DFT results

At the r²SCAN level, TaLaBa$_2$O$_6$ (space group No. 12) (uniaxial strain ∥ [100]: -1%) shows an E$_{strain}$ of 0.911 meV/atom and a uniaxial stress (tension positive) of -1.642 GPa.
According to HSE, Zr$_2$LaCd$_3$ (space group No. 123) (keeping the Mg$_3$LaZr$_2$ lattice) has a density of states within about 0.2 eV of the Fermi energy of 0.885 states/eV per atom.
According to r²SCAN, MoCaN$_2$ (space group No. 59) has a density of states within about 0.2 eV of the Fermi energy of 0.275 states/eV per atom, a Voigt–Reuss–Hill shear modulus of 88.84 GPa, a Hill Young's modulus E$_H$ of 224.0 GPa, a Poisson's ratio (Voigt–Reuss–Hill average) of 0.261, a polycrystalline P-wave velocity of 7.176 km/s and a speed of sound (shear waves, polycrystal) of 4.083 km/s.
According to HSE, FeSbTe (space group No. 14) (uniaxial strain ∥ [100]: +2.25%) has a computed minimum direct band gap of 0.978 eV, a hole effective mass m$_h$* harmonically averaged over directions of 0.441 m_0, an E$_{strain}$ of 6.171 meV/atom and a uniaxial stress (tension positive) of 4.432 GPa.
At the GGA-PBEsol level, Co$_6$FeNi (space group No. 65) shows a magnetic moment of 1.6 μB/atom.
At the r²SCAN level, Ga2Te5 (space group I4/m) (+2.25% shear strain between [001] and [100]) shows an E$_{strain}$ of 0.838 meV/atom and a shear stress component of 0.363 GPa.
At the TASK level, SnPb$_2$O$_4$ (space group No. 139) (P = 3 GPa) shows a m$_e$* of 0.44 m_0.
According to GGA-PBEsol, Pb$_3$S$_2$Te (space group No. 12) (C2/m configuration) has an E − E(C2/c ordering) of -9.476 meV/atom.